Computed values

- InGaZnO4 (amorphous), Ga atom (bonded to 5 O at 1.84 to 2.02 Å), undefected host, quenched structure no. 4: DFT-r2SCAN (remark: such values missed their lab check; a learned potential made the glass) quadrupole interaction constant C_Q of the ⁷¹Ga nucleus -14.9 MHz, asymmetry η_Q of the quadrupole coupling tensor 0.74